vdW-DF2 run on 4Hc-TaSe2 [P63mc] finished: energy of formation = -0.7 eV per atom
SCAN run on rhombohedral Mn₃Sn₂Se₂ [R3̄m, No. 166] (remark: doubtful: it relaxed to a cell whose proportions differ from the given one's by over 8%) finished: energy of formation = -0.3 eV per atom
optB88-vdW run on Mg2Sb2O7 [C2/m] finished: energy of formation = -2.0 eV per atom
LAK run on Ti6In2C [Fm-3m] (remark: doubtful: it includes the strain energy of another functional's geometry) finished: energy of formation = -0.4 eV per atom
PET-OMat-S (machine-learned potential) run on rhombohedral HgAg₄As₂ [R3̄m, No. 166] finished: energy of formation = 0.2 eV per atom
SOGGA run on trigonal CaYAg₂Sn₂ [P3̄m1, No. 164] finished: energy of formation = -0.6 eV per atom
SCAN run on monoclinic ScGaO₃ [C2/c, No. 15] (remark: doubtful: it includes the strain energy of another functional's geometry) finished: energy of formation = -3.0 eV per atom
DFT-PBEsol run on tetragonal WAlO₄ [I4₁/a, No. 88] finished: energy of formation = -2.5 eV per atom
PET-OMat-S+D3(BJ) (machine-learned potential) run on tetragonal ordered Sr₀.₇₅Ca₀.₂₅S [P4/mmm, No. 123] finished: energy of formation = -2.3 eV per atom
MACE-MPA-0 (machine-learned potential) run on In3Al2N2P3 [R3m] finished: energy of formation = -0.3 eV per atom
RPA@r2SCAN run on hexagonal MgV₂B₆ [P6/mmm, No. 191] finished: energy of formation = -0.5 eV per atom
PET-OMat-S (machine-learned potential) run on orthorhombic Cu₂SbSn [Cmmm, No. 65] (remark: doubtful: it relaxed to a cell whose proportions differ from the given one's by over 8%) finished: energy of formation = 0.2 eV per atom
BEEF-vdW run on tetragonal MgCdHg₂Te₄ [I4̄m2, No. 119] (remark: doubtful: it includes the strain energy of another functional's geometry) finished: energy of formation = -0.2 eV per atom
DFT (r2SCAN) run on Ti2TaAl [P4/mmm] finished: energy of formation = -0.2 eV per atom
WC run on monoclinic Sn₂Ge₂SeTe₃ [Cm, No. 8] (remark: doubtful: it includes the strain energy of another functional's geometry) finished: energy of formation = -0.2 eV per atom
MS-B86bl run on tetragonal Mg₂Pd₅P₂ [P4/mmm, No. 123] finished: energy of formation = -0.7 eV per atom
rVV10 run on C6Br4F8N2O6 [P-1] finished: energy of formation = -0.8 eV per atom
hybrid DFT (HSE06) run on orthorhombic Co₅Fe₃ [Cmmm, No. 65] (remark: doubtful: it includes the strain energy of another functional's geometry) finished: energy of formation = -0.3 eV per atom
rVV10 run on trigonal TiPt₂Se₃Te₃ [P3m1, No. 156] finished: energy of formation = -0.4 eV per atom
PBEsol+D3 run on Ba3SrZn3F14 [P31m] (remark: doubtful: it includes the strain energy of another functional's geometry) finished: energy of formation = -3.5 eV per atom
DFT-PBEsol run on cubic Rb₂CsYF₆ [Fm3̄m, No. 225] finished: energy of formation = -3.2 eV per atom
RPA@PBEsol run on Rh2CoSi [I4/mmm] (remark: doubtful: it includes the strain energy of another functional's geometry) finished: energy of formation = -0.4 eV per atom
DFT (r2SCAN) run on tetragonal W₆CoMn₂Ni₃ [P4mm, No. 99] (remark: doubtful: it includes the strain energy of another functional's geometry) finished: energy of formation = 0.2 eV per atom
DFT-PBEsol run on tetragonal LaTi₂B₂ [I4/mmm, No. 139] finished: energy of formation = -0.1 eV per atom